crystal & symmetry & system & method & N(E) within ~0.2 eV of E$_{F}$ [states/eV per atom] \\
\hline
cubic Rh$_{3}$Ga(111) slab & #221 & 8.8 Å film & HSE12s & 0.596 \\